DFT results

formula  space group  system  theory  remark  result
AlNi2Hf2As  I-42d, no. 122  +2% uniaxial strain along [001], other dimensions held  DFT-PBEsol  -  directionally averaged hole effective mass (harmonic mean) 0.542 m_0; strain energy per atom 4.922 meV atom⁻¹; axial stress under uniaxial loading (tensile positive) 4.679 GPa
SrGa2Te4  Cccm  -  DFT-PBEsol  doubtful: the gap is so narrow that the bands may be inverted  directionally averaged hole effective mass (harmonic mean) 0.255 m_0
Pb2KRbP2  P3m1, no. 156  -  r²SCAN+SOC  -  directionally averaged hole effective mass (harmonic mean) 0.366 m_0
C16H16N2O4  P-1, no. 2  -  rVV10  doubtful  directionally averaged hole effective mass (harmonic mean) 2.845 m_0
C4H6O2  Fdd2, no. 43  -  HSE06+D3(BJ)  doubtful  directionally averaged hole effective mass (harmonic mean) 4.881 m_0
WTiRb2N4  I-4, no. 82  +2% biaxial strain in the (001) plane  LAK  -  directionally averaged hole effective mass (harmonic mean) 0.730 m_0
Ge2H12B2N2  P21/c, no. 14  -  MS-PBEl  doubtful  directionally averaged hole effective mass (harmonic mean) 2.461 m_0
AlIn2P2As  P3m1, no. 156  -0.8% biaxial strain in the (0001) plane  DFT-r2SCAN  -  directionally averaged hole effective mass (harmonic mean) 0.218 m_0; strain energy per atom 1.534 meV atom⁻¹; half-trace of the in-plane stress tensor (compression negative) -1.235 GPa